Calculated properties

compound & space group & system & functional & remark & mean electron mass [electron masses] \\
\hline
B₄P₃As & I4̄2m & - & EV93 & doubtful & 0.32 \\
CdSr2O3 & C2/m & - & DFT-PBEsol & - & 0.29 \\
BaSrZr2O6 & Imm2 & +2% uniaxial strain along [100] & rSCAN & - & 0.70 \\
Al₅Sb₃Te₃ & Pmm2 & - & PBEsol+D3 & - & 0.20 \\
Al7PSb6 & I-4m2 & - & r²SCAN+rVV10 & - & 0.29 \\
Sr2YFeO6 & Fm-3m & - & DFT (r2SCAN) & - & 1.00 \\
C₄H₁₀N₄O₂ & P2₁/c & shear strain of +3.6% between the [010] and [001] directions & rVV10 & doubtful & 2.93 \\
C₂H₁₀N₂S₅ & P2₁2₁2 & - & r²SCAN+D3(BJ) & - & 1.30 \\